Task: estimate the RPBE result for Ni diffusion along the Σ5 (001) twist grain boundary in fcc Cu (remark: the same calculation in r2SCAN missed its lab check; may depend on the cell's width).
Answer: barrier to nickel migration by an interstitial or interstitialcy mechanism along [310] 0.27 eV and barrier to nickel migration by an interstitial or interstitialcy mechanism along [-130] 0.27 eV